[DD-PBE0 on HSE06 geometries] hexagonal lanthana in #164, lanthanum vacancy defect (VLa), charge -2, spin 1/2, about Cs symmetry, nucleus: La with 7 O at 2.33 to 2.78 Å, 2.78 Å from the atom with the most spin (remark: this charge is never the stable one; the state is in doubt; the isotropic part lacks core polarization): A_iso(¹³⁹La) = -1.05 MHz, anisotropic ¹³⁹La hyperfine coupling constant b (A∥ = a + 2b) = 4.61 MHz